Computed values

Formula  Symmetry  Case  Theory  min. optical phonon freq. at Γ (imag. as negative) [1/cm]
NbHf3C4  Pmmm, #47  -  MACE-MPA-0 (machine-learned potential)  129.1
InNbO4  P2/c  +3% shear strain between [100] and [010]  CAM-B3LYP  120.2